Calculated properties

crystal & system & functional & remark & result \\
\hline
nitrogen substituting for oxygen in amorphous gallium zinc oxide with Ga:Zn = 1:2 & fourfold oxygen site, Zn–O bonds of 1.90, 1.92, 1.95 and 2.04 Å before substitution, ε_F at the CBM, ½N2 and ½O2 as references & HSE06 & a learned potential made the glass; not checked against measurements, and a related check on crystals missed; a single hole may be bound too weakly; one site in one model & formation energy in charge state 0 4.83 eV \\
CH2C adsorbed on Si-terminated tetragonal WSi2(112) & - & RPBE//rev-vdW-DF2 & the same calculation in rev-vdW-DF2 missed its lab check; the surface itself rearranges & formation energy ΔE_f with respect to gaseous CH4 and H2 2.80 eV \\